Simulation summary

HSE06-D3(BJ)//r2SCAN+rVV10 with a ωB97M-V cluster correction run on (NH2 + H)/Si(100)-(2×1) at one pair per dimer with all NH2 along the same edge of the row, reaction N-H* + Zr(NMe2)4 → N-Zr(NMe2)3* + HNMe2 (first ligand exchange), simulation box cross-sectional area: 1.18 nm2 (remark: r2SCAN+rVV10 missed its lab check on barriers) finished: activation energy Ea measured from the adsorbed state = 0.56 eV, TS energy relative to isolated reactants = -0.52 eV, reverse activation energy relative to the adsorbed products = 0.89 eV, overall barrier height including desorption, max(Ej − Ei) over all states i and later states j = 0.70 eV
HSE06 run on rhombohedral yttrium oxide fluoride, Ru-on-Y substitution (Ru_Y) finished: d_min(Ru–O), q = +3 = 1.74 Å, distance of the Ru atom from the lattice site, charge +3 = 0.27 Å, d_min(Ru–O), q = +2 = 1.76 Å, distance of the Ru atom from the lattice site, charge +2 = 0.28 Å, d_min(Ru–O), q = +1 = 1.88 Å, distance of the Ru atom from the lattice site, charge +1 = 0.26 Å
LAK on r2SCAN geometries run on melt-quenched amorphous InGaZnO4 (quench rate 270 K/ps), O atom (bonded to 1 In, 2 Ga and 1 Zn; 3.96 Å from the defect) at interstitial H (charge +1; as a hydroxyl; nearest metals Ga at 2.4 Å, In at 2.6 Å, In at 2.8 Å, Zn at 2.9 Å and Ga at 3.1 Å) (remark: such values missed their lab check; a learned potential made the glass) finished: C_Q (e²qQ/h) of ¹⁷O = -2.89 MHz
HSE06 + Boltzmann transport with a constant mean free path run on orthorhombic In11Sr3 in Immm, structure optimized with r2SCAN, axes chosen so that c > b > a (remark: the same calculation in r2SCAN missed its lab check) finished: nH(295 K) from the magnitude of the mean Hall coefficient = 8.96 ×10²² cm⁻³, Hall mobility per nanometre of carrier mean free path (T = 295 K) = 0.331 cm²/(V s)
CCSD(T)//ωB97X-D3(BJ) run on the gas-phase ion-pair formation e⁻ + Mg(NH2)(NEtMe) → Mg(NEtMe)⁺ (rearranged) + NH2⁻ + e⁻ (remark: not checked against measurements) finished: thermochemical threshold at 0 K = 9.53 eV
ωB97X-D3(BJ) run on reactant complex of the gas-phase ligand exchange Sn(N(CH3)2)4 + AlH3 → SnH(N(CH3)2)3 + AlH2(N(CH3)2), singlet spin state finished: entropy difference ΔS vs. free reactants (298 K, 1 bar) = -158.0 J/(mol K), additional inter-reactant Sn–Al bond distance = 3.01 Å, Mayer bond order for the additional inter-reactant Sn-Al bond = 0.15, overall charge on the first reactant's atoms by Hirshfeld (stockholder) partitioning = 0.22 e
one-shot HSE06 on r2SCAN+rVV10 orbitals and geometries run on a free-standing (110) film of 6 cation layers cut from tetragonal (P42/nmc) ZrO2, indexed on a 3.6 × 3.6 × 5.2 Å cell, with 3 H2O taken up on each face per 26 Å² cell (remark: not checked against measurements) finished: E_form from bulk monoclinic P21/c and free molecular H2O at 0 K = -3.7 meV per cation, parent-crystal ΔE vs. bulk monoclinic (P21/c) = 96.6 meV per cation
ωB97M-V/SMD//B3LYP-D4 run on aqueous cleavage of the B-O bond of [B(OH)F2-OSiH3]⁻ (a cluster model of borosilicate glass) by F⁻, 1 M etchant, +3 explicit H2O, dissociative route (remark: this method missed its lab check; continuum solvation is poor at so high a charge) finished: free energy of the pre-reaction complex with respect to the isolated reactants at 25 °C = 39.1 kJ/mol, Gibbs energy of the reaction intermediate referenced to the infinitely separated reactants (after bond scission, with no group in its place, 25 °C) = 130.9 kJ/mol, ΔG(separated reactants → product complex) at 25 °C = 44.4 kJ/mol
LDA run on t-phase (P42/nmc) Hf0.5Zr0.5O2 with an uncompensated O-vacancy concentration of 1.56% of O sites, εxx = εyy = -2% referred to the polar phase's (001) plane, this phase's own lowest-energy orientation, one SQS realization, Hf16Zr16O63 (remark: the same calculation in r2SCAN+rVV10 missed its lab check) finished: ΔE relative to the polar Pca2_1 film = 26.7 meV per formula unit
rev-vdW-DF2 run on TaF5 adsorbed on bare cubic TaN(100), distorted, coverage 0.65 per nm², intact (remark: distant slab atoms move, so it may depend on the cell's size; the thin slab distorts; the surface is metastable, as it has a lower form) finished: shortest adsorbate–surface Ta–N distance = 2.11 Å
PBEsol on r2SCAN+rVV10 geometries run on freestanding HfO2 membrane with (-111) faces and 6 cation layers, derived from the monoclinic P21/c polymorph, adsorbate-free, 1 Be substituted for Hf and 1 O removed per 44 Å² cell, Be one cation layer below the outermost (remark: not checked against measurements) finished: solution energy (taking up wurtzite BeO and giving off monoclinic HfO2) = 2.705 eV per Be, change in E_vac(dopant side) − E_vac(far side) due to doping = -0.02 eV
ωB97M-V//ωB97X-D3(BJ) run on the gas-phase dissociation ZnHCl⁺ → ZnCl + H⁺ (remark: not checked against measurements) finished: dissociation energy D_0 = 5.57 eV
optB88-vdW//PBE0-D3(BJ) run on gas-phase reaction HCOOH → CO2 + H2 (remark: the same calculation in ωB97M-V missed its lab check on main-group barriers) finished: ΔH‡ at 298 K for one step = 254.3 kJ/mol
RPBE ΔSCF on r2SCAN+rVV10 geometries run on bare Ir(111), O atom (bonded to H, and to 2 Ir of the surface) of intact adsorbed OH, coverage 0.98 per nm² finished: Fermi-referenced O 1s XPS binding energy calibrated to a single measured peak = 530.75 eV
PBE0-D3(BJ) run on gas-phase reaction SbMe2(OEt) → SbMe2 + OEt (remark: not checked against measurements) finished: DH_298 (bond dissociation enthalpy) = 273.3 kJ/mol, reaction entropy at 298 K and 1 bar = 182 J/(mol K)
r2SCAN run on monoclinic ordered In0.125Al0.875N in Cm, Nb-on-In substitution (Nb_In), ordered alloy finished: QTAIM charge of the Nb atom with the defect in the +2 charge state = 2.41 e, QTAIM charge of the Nb atom with the defect in the +1 charge state = 2.08 e, QTAIM charge of the Nb atom with the defect in the 0 charge state = 1.72 e